When SnPt<sub>6</sub>Y (space group #123) is calculated with r²SCAN, the number of 4d electrons per yttrium atom in filled states is 2.2, the Y 4d-band center vs. E<sub>F</sub> (occupied states) is -3.44 eV, the number of 5d electrons per platinum atom in filled states is 9.0, the Pt 5d-band center vs. E<sub>F</sub> (occupied states) is -3.21 eV, the number of 5s electrons per tin atom in filled states is 1.4 and the Sn 5s-band center vs. E<sub>F</sub> (occupied states) is -8.09 eV.
We ran r2SCAN+rVV10 on RbNI (space group #14) and found that its main component V<sub>zz</sub> of the EFG tensor at Rb is 1.66 ×10²¹ V/m², its η of the EFG at Rb is 0.28, its absolute value of eQV_zz/h at the rubidium nucleus is 5.35 MHz, its highest Rb NQR frequency is 2.71 MHz, its main component V<sub>zz</sub> of the EFG tensor at N is -11.2 ×10²¹ V/m² and its η of the EFG at N is 0.00.
We ran r²SCAN on Sr2PtCu3Ga4 (space group P-4m2) and found that its main component V<sub>zz</sub> of the EFG tensor at Sr is -0.30 ×10²¹ V/m², its η of the EFG at Sr is 0.54, its absolute value of eQV_zz/h at the strontium nucleus is 2.22 MHz and its highest Sr NQR frequency is 0.362 MHz.
We ran r2SCAN+rVV10 on C<sub>17</sub>H<sub>19</sub>NO<sub>2</sub> (space group #4) and found that its number of 2p electrons per carbon atom in filled states is 2.8, its centroid of the occupied C 2p PDOS (E<sub>VBM</sub> = 0) is -4.94 eV, its number of 1s electrons per hydrogen atom in filled states is 0.7, its centroid of the occupied H 1s PDOS (E<sub>VBM</sub> = 0) is -5.66 eV, its number of 2p electrons per oxygen atom in filled states is 4.4 and its centroid of the occupied O 2p PDOS (E<sub>VBM</sub> = 0) is -4.41 eV.
We ran r²SCAN on Al<sub>2</sub>BeS<sub>4</sub> (space group #82) and found that its calculated smallest direct band-gap energy E<sub>g</sub>,dir is 3.42 eV.
We ran r²SCAN on InTiPt<sub>2</sub> (space group #59) and found that its density of states at the Fermi level is 0.66 per eV per atom.
When Cu<sub>6</sub>GeMoS<sub>8</sub> (space group #186) is calculated with r²SCAN, the electron DOS mass m<sub>de</sub> is 12 m_e, the effective density of states for electrons at room temperature is 1.1e+21 cm^-3, the energy separation to the next conduction band is 0.00 eV, the hole effective mass is 1.5 m_e, the density-of-states mass m<sub>d</sub>* for holes is 2.9 m_e and the effective density of states at the valence band edge at room temperature is 1.3e+20 cm^-3.
We ran r²SCAN on SrAu10Zn2 (space group Fmmm) and found that its real relative permittivity (n² − k²) at 633 nm is -18 and its imaginary part of the dielectric function at 633 nm is 14.
When Cr<sub>2</sub>PO<sub>4</sub>Br (space group #14) is calculated with r2SCAN+U shifted to the HSE06 gap, the refractive index at 589 nm for light polarized at 5° to a is 1.80, the refractive index approximately perpendicular to (001) at a wavelength of 589 nm is 1.86 and the n (E ∥ b, λ = 589 nm) is 1.88.
When CdCu<sub>2</sub>Rb<sub>2</sub>Cl<sub>6</sub> (space group #12) is calculated with r2SCAN+rVV10 shifted to the HSE06 gap, the zero-frequency electronic refractive index is 1.81, the electronic dielectric constant is 3.26, the refractive index n (λ = 589 nm) is 1.86, the optical birefringence (λ → ∞) is 0.056, the optical birefringence at 589 nm is 0.068 and the direct optical absorption onset E<sub>onset</sub> at 1 μm⁻¹ is 2.90 eV.
We ran r²SCAN on CaPt2Ge3 (space group C2/m) and found that its calculated band-gap energy is 0.00 eV.
When CaZr2F10 (space group C2/c) is calculated with r²SCAN, the shear modulus is 22.1 GPa, the Young's modulus is 57.7 GPa, the lateral contraction ratio ν is 0.31, the calculated density is 3.67 g/cm³, the bulk modulus −V(∂P/∂V) is 47.3 GPa and the universal elastic anisotropy index is 2.7.
We ran r²SCAN on OsCa<sub>2</sub>IO<sub>6</sub> (space group #12) and found that its mean Os spin magnetic moment including the spin polarization it induces is 1 μ_B.
We ran r2SCAN+U on PbNiSe<sub>2</sub>O<sub>6</sub> (space group #36) and found that its largest sphere-integrated spin magnetisation is 1.71 μ_B and its min E(other magnetic orders) − min E(altermagnetic orders) is -2.6 meV per magnetic atom.
We ran r²SCAN on Ga<sub>2</sub>Mg<sub>4</sub>Ca (space group #65) and found that its colour parameter L* is 85, its CIELAB a* is 1, its CIELAB b* is -2 and its CIELAB chroma is 2.
We ran r²SCAN on Ag<sub>2</sub>ZrMg<sub>3</sub> (space group #123) and found that its average Mg Bader charge is 1.42 e, its average Zr Bader charge is -1.01 e and its average Ag Bader charge is -1.63 e.